| formula | space group | case | functional | remark | result |
|---|---|---|---|---|---|
| AuIn2 | P-3m1 | - | PBEsol | - | bulk modulus B 53 GPa |
| TiWCN | R3m | at 12 GPa | MS2 | - | computed band gap 0.00 eV |
| Al8C3Si3 | C2/m | - | SevenNet-0 (machine-learned potential) | doubtful: it relaxed to a cell whose proportions differ from the given one's by over 8% | ΔH_f 0.10 eV/atom |
| NiMo | Pm-3m | - | PBE | doubtful: the cell is unstable against strain in DFT | c11 110.8 GPa; c12 292.1 GPa; c44 82.07 GPa |